Simulation summary

| crystal | case | functional | E_k of NH normal to the surface (t = 80.44 fs) [eV] | E_k of NH normal to the surface (t = 106.24 fs) [eV] |
|---|---|---|---|---|
| β-Si3N4(0001) with 6.0 Si-H and 6.0 NH per nm² | recoil ejection of NH from the surface, individual trajectory after a 11.21 eV surface-normal kick toward the vacuum on NH as a whole, linked to the slab by 2 N–Si bonds, its N located 1.22 Å below the uppermost atom, 1.50 nm² cell at 0 K | r2SCAN molecular dynamics | 0.20 | 0.32 |